Within rev-vdW-DF2, CH3N(CH3)CHCH2 adsorbate on Ni2Al3(10-11), Al-terminated (remark: this method missed its lab check on binding energies) is found to have a Gibbs adsorption energy within the harmonic approximation at 200 °C and 10 Pa of -0.74 eV, a Gibbs adsorption energy within the harmonic approximation at 300 °C and 10 Pa of -0.44 eV and a Gibbs adsorption energy within the harmonic approximation at 400 °C and 10 Pa of -0.13 eV.
HF adsorbed on Al/Cu-terminated η2-CuAl (001) (b < c < a axis convention) was studied in rev-vdW-DF2 (remark: this method missed its lab check on binding energies), where its Gibbs adsorption energy within the harmonic approximation at 200 °C and 10 Pa equals 0.59 eV, its Gibbs adsorption energy within the harmonic approximation at 300 °C and 10 Pa equals 0.81 eV and its Gibbs adsorption energy within the harmonic approximation at 400 °C and 10 Pa equals 1.02 eV.
Ru(acac)2(CO)2 adsorbed on Al/Ru-terminated RuAl(110) (acac: acetylacetonate) was studied in optB88-vdW//rev-vdW-DF2 (remark: the same calculation in rev-vdW-DF2 missed its lab check on binding energies), where its Gibbs adsorption energy within the harmonic approximation at 200 °C and 10 Pa equals -1.34 eV, its Gibbs adsorption energy within the harmonic approximation at 300 °C and 10 Pa equals -0.96 eV and its Gibbs adsorption energy within the harmonic approximation at 400 °C and 10 Pa equals -0.59 eV.